DFT results

HSE06 run on Ca3MgTi4O12 (Pm) finished: average bond length from Ca to its 8 closest atoms = 2.476 Å, average bond length from Mg to its 8 closest atoms = 2.435 Å